First-principles data

Calculations on migration of Ir atoms through the bulk rhodium lattice with r2SCAN (remark: this method missed its lab check) yield an energy of the substitutional Ir above the most stable state of Ir there of 0.00 eV and an energy of the pair of substitutional Ir and a vacancy on Rh sites above the most stable state of Ir there of 1.78 eV. Calculations on an In atom (bonded to 6 O; 2.32 Å from the defect) at interstitial H (charge +1; as a hydroxyl; nearest metals In at 2.3 Å, In at 2.6 Å, In at 2.7 Å, In at 2.7 Å and Ga at 3.0 Å) in amorphous ternary oxide containing indium and gallium in a mole ratio of 2 to 1 with LAK on r2SCAN geometries (remark: such values missed their lab check, which had only other elements; a learned potential made the glass) yield a quadrupole coupling C_Q of ¹¹⁵In of -251 MHz. With HISS, we obtain for the Al_i defect in wurtzite AlN (net spin 0 μB at charge +1 and 1 μB at charge 0) (remark: such values missed their lab check) a vertical photoionization energy (electron release from charge 0) of 2.05 eV and a vertical emission energy if radiative (hole capture at charge 0) of 4.57 eV. Calculations on GaMe3 adsorbed on bare rutile GeO2(110) (coverage 0.93 per nm², intact) with ωB97M-V//r2SCAN+rVV10 (remark: not checked against measurements; depends on the slab's thickness; at best metastable, as a reacted form is lower in r2SCAN+rVV10) yield an adsorption energy (negative if bound) of -0.91 eV.